Calculations on the reaction chd* → cyclo[CH2CHCHCHCHCH]* + H* on Mo(111) (chd: 1,3-cyclohexadiene) with optB88-vdW//rev-vdW-DF2 (remark: not checked against measurements) yield a reaction energy for separately adsorbed reactants and products of -0.21 eV.
Calculations on gaseous MoCl4I⁺ (cation of: tetrachloroiodomolybdenum) with ωB97M-V//ωB97X-D3(BJ) (remark: a ground state's spin is unsure) yield a multiplicity of the electronic ground state of 1.
Calculations on N at an interstitial site (N_{i}) in diamond cubic Si (charge -1, atom: N with 2 Si at 1.64 Å, part of the defect) with r2SCAN ΔSCF (remark: such values missed their lab check; one k-point can split like atoms by about 0.3 eV) yield a N 1s binding energy minus that of nitrogen substituting for silicon in charge state -1 of -2.44 eV, an initial-state contribution to the N 1s core-level shift relative to substitutional N on the Si site in charge state -1 of -2.40 eV and a core-hole screening contribution to the N 1s binding-energy shift with respect to substitutional N_Si with charge -1 of -0.04 eV.
Calculations on a Fe-for-Ti substitution (Fe_{Ti}) in anatase TiO2 (I41/amd, #141) (charge -2, spin 2, about D2d symmetry, nucleus: O with 2 Ti at 1.87 to 1.88 Å and 1 Fe at 2.11 Å, 2.11 Å from the atom with the most spin, mean of 2 alike) with PBEsol on HSE06 geometries yield a ¹⁷O hyperfine coupling (A_xx + A_yy + A_zz)/3 of -10.1 MHz, an axial component of the ¹⁷O hyperfine tensor, (A∥ − A_iso)/2 of -2.51 MHz, a C_Q(¹⁷O) of 1.04 MHz and a Voronoi spin population of the atom of 0.104 electrons.
Calculations on the Ti–O complex (Ti_{Hf}–O_{i}) in ferroelectric orthorhombic HfO2 (ground-state configuration in each charge state) with r2SCAN (remark: not checked against measurements) yield a defect relaxation volume in charge state -2 at E_F = E_VBM of 5.5 Å³, a charge-state -2 relaxation volume, Fermi level pinned to the conduction band edge of 2.0 Å³, a formation energy shift per percent of tensile biaxial (001) strain, q = -2, at E_F = E_V of 33 meV/% and a dE^f/dε under [100] uniaxial tension, charge state -2, E_F = E_V of 45 meV/%.
With RPBE ΔSCF on r2SCAN+rVV10 geometries, we obtain for a surface Ru atom (bonded to 6 Al and 4 Ru, and to C and O of the adsorbate; 0.1 Å above the adsorbate-free surface's top heavy atom; one of 3 alike) beside intact adsorbed W(CO)6 on bare RuAl(110) (coverage 1.00 per nm²) (remark: its lab check passed, but had no case like this; its calibration, in a metal, may not carry over; at best metastable, as a reacted form is lower) a BE(Ru 3d5/2) relative to the Fermi edge with single-line experimental calibration of 279.00 eV.
With scalar-relativistic CCSD(T), we obtain for an isolated pair of neutral F and Nb atoms (lowest electronic state found, classical scattering by the repulsive part of the potential, by centre-of-mass energy) (remark: not checked against measurements) a diffusion cross-section Q⁽¹⁾ at E = 100 eV of 2.68 Å², a diffusion cross-section Q⁽¹⁾ at E = 300 eV of 1.65 Å² and a diffusion cross-section Q⁽¹⁾ at E = 1000 eV of 0.846 Å².
Calculations on O vacancy near the amorphous ZrO2/amorphous Al2O3 interface (site in the amorphous ZrO2 film, 3.1 Å off interface 2, CN = 2 (Zr)) with HSE06 (remark: one site in one model) yield a net spin polarization N↑ − N↓ in charge state +2 of 0.00 Bohr magnetons and a minimum zirconium–zirconium separation across the vacancy in the +2 charge state of 4.62 angstrom.
With PBE0-D3(BJ), we obtain for gaseous Ru(PhEt)(dmbd) (PhEt: ethylbenzene, dmbd: 2,3-dimethylbutadiene) a shortest Ru-C distance, centre to ligand of 2.128 angstrom, a longest center-to-ligand Ru-C distance of 2.216 angstrom, a q_IAO of the central Ru of 0.60 e and a Bader charge of the central Ru atom of 0.64 e.
Calculations on the gas-phase reaction SnCl4(SMe2) → SnCl4 + Me2S with PBE0-D3(BJ) yield a d(Sn-S) to the leaving ligand in the reactant of 2.739 angstrom, a total Wiberg-Mayer bond order to the leaving ligand of 0.39, a relaxed force constant of the breaking bond of 45 N/m, a q_Bader(LG), reactant (LG = leaving group) of 0.18 e and a vertical bond dissociation energy, electronic energy only of 106 kJ mol⁻¹.
Calculations on cubic AlAs (F-43m, #216) (under [110] uniaxial tensile stress) with r2SCAN yield a frequency of the softest non-translational phonon mode in a small supercell under 22.5% tensile strain (negative values denote imaginary modes) of 1.93 THz.
Calculations on F interstitial in 2:1:2 (In:Ga:Zn) amorphous In-Ga-Zn oxide (site where it relaxes to a fluoride ion in the -1 charge state, F coordinated to two Zn (2.06, 2.09 Å) and one In (2.37 Å), Fermi level at the CBM, referenced to ½F2) with HSE06 (relaxed in HSE06) (remark: a learned potential made the glass; not checked against measurements; one site in one model) yield a formation energy in charge state -1 of -2.86 eV.
With CCSD(T)//ωB97X-D3(BJ), we obtain for dissociative electron capture by gaseous IrOF to give IrF + O⁻ (remark: not checked against measurements; some of this molecule's thresholds have a large triples correction; includes a large, rough spin-orbit shift) a thermochemical reaction threshold ΔE(0 K) of 4.73 eV.
With r2SCAN+rVV10, we obtain for the band of the umbrella of CH3 bonded to N (3 modes per cell) at the reacting site after the step O-H* + Hf(NEtMe)4 → O-Hf(NEtMe)3* + HNEtMe on (OH + H)/Ge(100)-(2×1) with one pair on every dimer and all pairs oriented alike along the row (cell area 1.3 nm²) (remark: the product may have lower forms) a minimum harmonic wavenumber among the band's modes of 1434 cm^-1 and a ν̃_harm of the band's highest-wavenumber component of 1444 cm^-1.
With scalar-relativistic MP2, we obtain for an isolated neutral Cd–Tl atom pair (vs. E_cm, classical scattering on the repulsive part of V(r), lowest state found) (remark: not checked against measurements) a diffusion cross-section Q⁽¹⁾ at E = 100 eV of 5.86 Å² and a diffusion cross-section Q⁽¹⁾ at E = 300 eV of 3.86 Å².
Calculations on the gas-phase reaction SiCl3(CH2CH2CH3) + Si(NH2)4 → Si(NH2)3(NHSiCl2(CH2CH2CH3)) + HCl (second reactant: a molecular model of an amino group; surface modeled: silicon nitride) with PBE0-D3(BJ)//ωB97X-D3(BJ) (remark: not checked against measurements) yield a relative enthalpy ΔH of the singlet TS in step 1 of 2 at 298 K (separated reactants as zero) of 17.8 kJ mol⁻¹.
With r2SCAN on r2SCAN+rVV10 geometries, we obtain for a Mo atom (in C10H23MoN3; bonded to 3 N, and to O of the surface) of the adsorbed product of the step O-Mo(NtBu)2(NMe2)* + O → O-Mo(NtBu)2(NMeCH2)* + OH (earlier: Mo(NtBu)2(NMe2)2 binds at O-H and loses NMe2 as HNMe2) on (101) surface of α-cristobalite SiO2 with a single-silanol density of 4.9 nm⁻² (at a coverage of 0.61/nm²) (remark: the product may have lower forms) an initial-state Bader charge of Mo (no core hole) of 2.12 e, an atoms-in-molecules (AIM) charge on Mo with the core vacancy present and its charge counted of 1.84 e, a ground-state local spin moment of Mo of 0.59 Bohr magnetons, a m_spin at the Mo site (core hole present) of 0.69 Bohr magnetons and a screening electrons gained by the adsorbate with the core hole (Bader count, which overstates charge transfer) of 0.21.
Calculations on the reaction Co(Me-amd)* → Co(CH3NC(CH3)NCH2)* + H* on Al/Co-terminated CoAl(110) (Me-amd: N,N'-dimethylacetamidinate) with RPBE//rev-vdW-DF2 (remark: this method puts whole depositions too far uphill; the program warned about an electronic state) yield a reaction energy for separately adsorbed reactants and products of -0.66 eV.
Calculations on a self-trapped hole center in the peroxide configuration (q = +2) in a-InGaZnO4 (quench rate 3 K ps⁻¹) (average over VBM sites, E_F at the CBM, referenced to the pristine film) with HSE06 (remark: a learned potential made the glass; not checked against measurements, and a related check on crystals missed) yield a formation energy in charge state +2 of 3.28 eV.
With r2SCAN, we obtain for a Ta-for-Si substitution (Ta_{Si}) in 4H-SiC (substitutional site 2a, coordination number 4 with C ligands, mean bond length at the site 1.88 Å) a net atomic charge of Ta from Bader analysis, defect charge state +1 of 2.18 e.
Calculations on gaseous AgF2⁺ (triplet, cation of: silver difluoride) with B2GP-PLYP-D3(BJ)//ωB97X-D3(BJ) (remark: the singlet is spin-contaminated, so the true gap is probably about twice this; a ground state's spin is unsure) yield a ΔE_elec(singlet − triplet) of 0.00 eV.
Calculations on a freestanding (111) thin film (t = 0.24 nm) of cubic Au (Fm-3m, #225) (1-atom-thick layer) with PBEsol on rescaled r2SCAN geometries yield a DOS at E_F of 0.248 states/(eV atom).
With r2SCAN, we obtain for Al-terminated L12 Al3Sc(100) with one adsorbed Cl atom per cell (134 Å² surface cell) a mean Al-Cl bond length between added atoms and substrate of 2.40 angstrom.
With RPBE, we obtain for diffusion of the Al vacancy in bulk IrAl (remark: the same calculation in r2SCAN missed its lab check) an E_mig of 2.22 eV.